{"formula": "polar o-ZrO2 co-doped on the cation sublattice with Ge (6.25%) and Sn (6.25%)", "case": "zero stress, single Zr28Ge2Sn2O64 SQS, single domain, axis 1 ∥ long axis, axis 3 ∥ P (fluorite reference)", "xc": "LDA", "remark": "not checked against measurements", "piezoelectric constant d33,f of a clamped film (along c) [pm/V]": -6.32}